DFT results

| formula | case | functional | remark | E(+6/0) − E<sub>V</sub>, with E<sub>V</sub> of amorphous InGaZnO<sub>4</sub> [eV] | E(+5/0) − E<sub>V</sub>, with E<sub>V</sub> of amorphous InGaZnO<sub>4</sub> [eV] |
|---|---|---|---|---|---|
| V_O complex with 2 N replacing 2 neighboring O, near the a-SiO<sub>2</sub>/a-InGaZnO<sub>4</sub> interface | 0.8 Å deep in a-InGaZnO<sub>4</sub>, measured from interface 1 | TASK | one site in one model; involves a charge at which two N have bonded as N2 or its anion; includes a wider rearrangement of the stack; an unsure charge correction; its depth differs with its charge; the same calculation in HSE06 missed its lab check | 1.37 | 1.29 |